| Crystal | Space group | Functional | Remark | Highest zone-center phonon [cm⁻¹] |
|---|---|---|---|---|
| tetragonal zinc silicate (Zn$_2$SiO$_4$) | I$\bar{4}$2d | DFT-r2SCAN | without LO-TO splitting | 926 |
| trigonal bismuth oxide (Bi$_2$O$_3$) | P$\bar{3}$m1 | DFT-r2SCAN | without LO-TO splitting | 429 |
| Cs2KScF6 | Fm-3m | DFT-r2SCAN | without LO-TO splitting | 505 |
| monoclinic Cs$_3$InF$_6$ | P2$_1$/c | DFT-r2SCAN | without LO-TO splitting | 481 |
| hexagonal SrHgO$_2$ | P6$_3$/mmc | DFT-HSE06 | without LO-TO splitting | 732 |
| In2(CN2)3 | R-3c | DFT-r2SCAN | without LO-TO splitting | 2261 |
| Cs2S2O3·H2O | C2/m | r²SCAN+rVV10 | without LO-TO splitting | 3482 |
| orthorhombic lithium metatitanate (Li$_2$TiO$_3$) | Cmc2$_1$ | DFT-r2SCAN | without LO-TO splitting | 825 |
| TlAuCl4 | C2/c | r²SCAN+rVV10 | without LO-TO splitting | 354 |
| tetragonal barium metatantalate (BaTa$_2$O$_6$) | P4/mmm | DFT-r2SCAN | without LO-TO splitting | 888 |
| monoclinic CuC$_4$N$_3$ | P2$_1$ | r²SCAN+D4 | without LO-TO splitting | 2280 |
| cubic RbKSiF$_6$ | F$\bar{4}$3m | DFT-r2SCAN | without LO-TO splitting | 728 |
| orthorhombic lithium trisilicate (Li$_2$Si$_3$O$_7$) | Cmc2$_1$ | r²SCAN+rVV10 | without LO-TO splitting | 1240 |
| rhombohedral KScS$_2$ | R$\bar{3}$m | DFT-r2SCAN | without LO-TO splitting | 336 |
| tetragonal Na$_2$CdF$_4$ | I$\bar{4}$2d | DFT-r2SCAN | without LO-TO splitting | 406 |
| cubic Cs$_2$LiGaF$_6$ | Fm$\bar{3}$m | DFT-r2SCAN | without LO-TO splitting | 475 |